Calculated properties

According to LAK on r2SCAN geometries, a Zn atom (bonded to 4 O at 1.87 to 2.05 Å) in amorphous 4:2:3 indium-gallium-zinc oxide (pristine structure from quench run 2) (remark: such values missed their lab check; a learned potential made the glass) has a ⁶⁷Zn C_Q of 22.1 MHz.
According to HSE06 on r2SCAN geometries, a Zn atom (bonded to 4 O at 1.92 to 2.07 Å) in amorphous 1:3:6 indium-gallium-zinc oxide (pristine structure from quench run 4) (remark: such values missed their lab check; a learned potential made the glass) has a ⁶⁷Zn C_Q of 19.1 MHz.